Computed values

Calculations on orthorhombic Cd2Mg2SSe3 (Amm2, #38) with PET-MAD-S 1.6 (machine-learned potential) yield a shear modulus (Hill average) of 17.35 GPa, a Young's modulus (Hill average) of 46.69 GPa, a Poisson's ratio (Hill average) of 0.346, a longitudinal speed of sound in a polycrystal of 4.165 km/s, a transverse speed of sound in a polycrystal of 2.023 km/s and an elastic Debye temperature of 226.8 K.

Calculations on tetragonal PdNi2Ga (P4/mmm, #123) with PET-OMat-S (machine-learned potential) yield a volume of 13 Å³/atom.

Calculations on Sr2GeO4 (Fddd) with r2SCAN+D3(BJ)-ATM yield a mean electronic relative permittivity of 3.058 and a long-wavelength refractive index (mean over directions) of 1.749.

With vdW-DF2, we obtain for tetragonal Ni6Ga4AlTl (I4/mmm, #139) a theoretical band gap of 0.0 eV.